## BaSe₃ (barium triselenide) in P4̄2₁m, no. 113, N substitutional on Se (NSe), site 2c at 0 0.5 0.17
r²SCAN+rVV10 with HSE06 band edges results
300 K emission peak width (FWHM) for capture of a VBM hole by the -1 charge state: 0.37 eV

## MgO in Fm-3m, Na on Mg's site
DD-RSH-CAM results
remark: further charges may be stable
emission linewidth at room temperature for electron capture by the 0 charge state: 0.82 eV

## Ag₂Ga₂TeSe₃ in C2, no. 5, vacant Se site (VSe), site 4c at 0.25 0.23 0.29
r²SCAN+rVV10 with HSE06 band edges results
300 K emission peak width (FWHM) for capture of a VBM hole by the -1 charge state: 0.22 eV

## Mg3TeO6 in R-3, interstitial Te
r²SCAN with HSE06 band edges results
remark: further charges may be stable
300 K emission peak width (FWHM) for capture of a VBM hole by the +3 charge state: 0.80 eV

## MgCdTe₂ in Pmn2₁, no. 31, Te-on-Cd antisite (TeCd)
r²SCAN+rVV10 with HSE06 band edges results
300 K emission peak width (FWHM) for capture of a VBM hole by the -2 charge state: 0.32 eV

## BaSi₇N₁₀ in Pc, no. 7, Mn substitutional on Si (MnSi), site 2a at 0.42 0.03 0.34
r²SCAN with HSE06 band edges results
remark: further charges may be stable
emission linewidth at room temperature for electron capture by the 0 charge state: 0.72 eV

## LaNbO₄ (lanthanum orthoniobate) in I4₁/a, no. 88, vacant La site (VLa)
r²SCAN with HSE06 band edges results
remark: further charges may be stable
emission linewidth at room temperature for electron capture by the -2 charge state: 0.66 eV

## CdSnF₆ in R3̄, no. 148, O substitutional on F (OF)
r²SCAN with HSE06 band edges results
300 K emission peak width (FWHM) for capture of a VBM hole by the -1 charge state: 0.72 eV

## Mg₄Se₃S in Pmn2₁, no. 31, Er substitutional on Mg (ErMg), site 4b at 0.24 0.67 0.0
r²SCAN+rVV10 with HSE06 band edges results
remark: further charges may be stable
300 K emission peak width (FWHM) for capture of a VBM hole by the 0 charge state: 0.54 eV

## spodumene (LiAlSi₂O₆), B substitutional on Si (BSi)
r²SCAN with HSE06 band edges results
remark: further charges may be stable
emission linewidth at room temperature for electron capture by the 0 charge state: 0.93 eV

## Zn₄B₆O₁₃ in I4̄3m, no. 217, vacant Zn site (VZn)
r²SCAN with HSE06 band edges results
emission linewidth at room temperature for electron capture by the -1 charge state: 0.96 eV

## BN (boron nitride) in F4̄3m, no. 216, Si substitutional on N (SiN)
HSE06 results
emission linewidth at room temperature for electron capture by the 0 charge state: 0.72 eV